tetragonal MnLaF₆ in #84 by r2SCAN+U → calculated density 4.84 g cm⁻³, energy relative to competing phases 53 meV per atom
monoclinic NbGe₅ in #14 by r2SCAN meta-GGA → calculated density 6.33 g cm⁻³, energy relative to competing phases 79 meV per atom, atomization energy per atom 4.39 eV atom⁻¹, DOS at the Fermi level 0.14 per eV per atom
orthorhombic Rh₅CoFe₆ in #71 by r2SCAN meta-GGA → calculated density 9.60 g cm⁻³, energy relative to competing phases 11 meV per atom, atomization energy per atom 5.21 eV atom⁻¹, DOS at the Fermi level 0.79 per eV per atom
orthorhombic Cd₂SrO₃ in #63 by r2SCAN meta-GGA → calculated density 5.93 g cm⁻³, energy relative to competing phases 63 meV per atom, atomization energy per atom 3.85 eV atom⁻¹